Simulation summary

HSE06 gives Sc2S (I4/mmm) a N(E) within ~0.2 eV of EF of 0.571 states/eV per atom. r2SCAN+SOC predicts that InGa2N2As (P3m1) (+3.6% isotropic strain within the (10-10) plane) has a calculated electronic band gap of 0.00 eV. HSE06 predicts that BeZn3Se4 (R3m) has a calculated smallest valence-to-conduction band gap at the same k-point of 2.757 eV. r2SCAN predicts that AlScIn2N4 (C2/m) (remark: without LO-TO splitting) has a highest phonon wavenumber at q = 0 (without LO–TO splitting) of 641 1/cm. PET-MAD-S 1.6+D3(BJ) (machine-learned potential) predicts that BTeF (P3m1) has a G_VRH of 23.96 GPa, a Hill Young's modulus EH of 58.01 GPa, a C11 of 132.7 GPa, a C12 of 28.32 GPa, a C13 of 2.85 GPa and a C33 of 35.56 GPa. optB88-vdW predicts that HfTeH2 (R-3m) has a formation enthalpy of -0.55 eV atom⁻¹. PBEsol gives GeTa3C3Sn (Amm2) a formation enthalpy of 0.39 eV atom⁻¹. HSE06 gives B2Al4Sb5As (P3m1) an effective mass of electrons of 0.15 mₑ. r2SCAN gives MgCdSi2Sb2P2 (C2) an effective mass of electrons of 0.22 mₑ. r2SCAN gives LaCu2Ga3 (P6/mmm) (+1.6% biaxial strain in (10-10), no Poisson relaxation) a N(E) within ~0.2 eV of EF of 0.287 states/eV per atom, an energy relative to the unstrained structure of 6.199 meV atom⁻¹ and a ⟨σ∥⟩ (tension positive) of 3.408 GPa. r2SCANh predicts that CaCuTeF (P4/nmm) (-0.75% biaxial strain in the (001) plane) has a calculated smallest valence-to-conduction band gap at the same k-point of 2.922 eV, an energy relative to the unstrained structure of 0.675 meV atom⁻¹ and a ⟨σ∥⟩ (tension positive) of -0.775 GPa. PBEsol predicts that Sc4AsSbBi2 (P2/m) has a K0 of 73 GPa.